{"compound": "hydroxylated anatase TiO2(001), with 4.7 terminal OH per nm²", "system": "surface Ti atom (bonded to 5 O, and to I of the adsorbate; 1.6 Å below the adsorbate-free surface's top heavy atom; one of 3 alike) beside intact adsorbed HfI4, coverage 0.78 per nm²", "method": "r²SCAN ΔSCF on r²SCAN+rVV10 geometries", "remark": "its lab check passed, but had no case like this; the real surface's full reconstruction is left out; its calibration, in a metal, may not carry over; less sure, as electrons probably drifted into a level that the hole pulls down; less sure for a transition metal in a compound", "Ti 2p3/2 BE (vs. E_vac of the adsorbate-free surface, one-point calibration to experiment) [eV]": 463.07}
{"compound": "clean C54-TiSi₂(001)", "system": "surface Ti atom (bonded to H and 8 Si, and to C and Al of the adsorbate; level with the adsorbate-free surface's top heavy atom) beside reacted AlHMe2 (split into C2H6Al (on Si and Ti) and H (on Si and Ti)), coverage 0.64 per nm²", "method": "r²SCAN ΔSCF on r²SCAN+rVV10 geometries", "remark": "its lab check passed, but had no case like this; the thin slab distorts; the surface is metastable, as it has a lower form; its calibration, in a metal, may not carry over; other products may be lower", "Ti 2p3/2 core-level binding energy relative to EF (calibrated against one experimental peak) [eV]": 453.95}
{"compound": "bare (100) face of TiN", "system": "Ti atom (bonded to 4 Br, and to N of the surface) of intact adsorbed TiBr4, coverage 0.86 per nm²", "method": "RPBE ΔSCF on r²SCAN+rVV10 geometries", "remark": "its lab check passed, but had no case like this; its calibration, in a metal, may not carry over; less sure for a transition metal in a compound", "Ti 2p3/2 core-level binding energy relative to EF (calibrated against one experimental peak) [eV]": 454.71}
{"compound": "uncovered (0001) face of titanium", "system": "surface Ti atom (bonded to H and 9 Ti; 0.1 Å below the adsorbate-free surface's top heavy atom) beside reacted hexafluoroacetylacetone (enol) (split into C5HF4O2 (on Ti), 2 × F (on Ti) and H (on Ti)), coverage 0.84 per nm²", "method": "r²SCAN ΔSCF on r²SCAN+rVV10 geometries", "remark": "its lab check passed, but had no case like this; other products may be lower", "Ti 2p3/2 core-level binding energy relative to EF (calibrated against one experimental peak) [eV]": 453.52, "Ti 2p3/2 CLS relative to the substrate component [eV]": -0.20, "Ti 2p3/2 core-level shift excluding final-state screening, relative to the same line of the substrate [eV]": -0.14, "final-state (screening) contribution to the Ti 2p3/2 binding energy shift from the substrate line [eV]": -0.06}